Simulation summary

gas-phase reaction Hf(CH3O)(MeCp)2(CH3) + SiH3OH → Hf(OSiH3)(CH3O)(MeCp)2 + CH4, second reactant: a molecular model of a lone silanol, in its smallest model; surface modeled: silica by r2SCAN-D4//ωB97X-D3(BJ) (remark: not checked against measurements) -> activation enthalpy at 298 K (from separated reactants, singlet path) 18.5 kJ/mol
vacuum-separated ZrO₂ (001) slab containing 8 cation layers and constructed from the monoclinic structure (space group P21/c), with 2 H2O taken up on each face per 27 Å² cell by one-shot HSE06 on r2SCAN+rVV10 orbitals and geometries (remark: the same calculation in r2SCAN+rVV10 missed its lab check) -> surface energy (mean of both faces, relative to the crystal and free H2O at 0 K) 0.03 J/m², energy change from the bare film (per H2O taken up, negative if favorable) -1.219 eV